YPt₃P [P4mm, No. 99], ε_biax = -2% in the (001) plane / PET-MAD-S 1.6 (machine-learned potential) / lowest optical phonon at the zone centre (negative if imaginary) 76.96 cm⁻¹
Ge4S2SeTe [C2/m] / r²SCAN (remark: doubtful: the gap is so narrow that the bands may be inverted) / electron effective mass 0.10 electron masses
1T-MnSe2 [P-3m1], +2.25% biaxial strain in the (0001) plane / HSE06 / density of states within about 0.2 eV of the Fermi level 0.242 states/eV per atom / spin polarisation near the Fermi level 84.78 % / largest spin moment on one atom 3.856 μB; vs measured: unstrained MnSe2 (cubic, Pa-3): ordered moment = 5 μB (for Mn, 4.2 K)
Al₂B₃N₄Sb [Imm2, No. 44] / TASK / density of states within about 0.2 eV of the Fermi level 0.090 states/eV per atom
SrGa₂Si₂ [P3̄m1, No. 164] / PET-OMat-S (machine-learned potential) (remark: doubtful: the cell is unstable against strain in DFT) / elastic constant C44 6.66 GPa / Poisson's ratio (Hill average) 0.370 / longitudinal speed of sound in a polycrystal 4.057 km/s / transverse speed of sound in a polycrystal 1.842 km/s / elastic Debye temperature 217.0 K
double perovskite strontium aluminum tantalate, under uniaxial strain of +2.4% in the [001] direction, other dimensions fixed / BEEF-vdW / energy relative to the unstrained cell 5.184 meV/atom / uniaxial stress, positive in tension 5.754 GPa
VRuPtAu [Pmmm], -3% biaxial strain in the (100) plane / PBEsol+DMFT / largest lasting moment of a d shell in the paramagnet 0.757 μB / largest instantaneous moment of a d shell 2.010 μB / mass enhancement of the quasiparticles 1.547
SrHg₂ [Cmmm, No. 65] / r²SCAN (remark: doubtful: the cell's symmetry or starting geometry may have kept it from a lower structure) / density of states within about 0.4 eV of the Fermi level 0.568 states/eV per atom / highest zone-centre vibration of the computed cell 129.9 cm⁻¹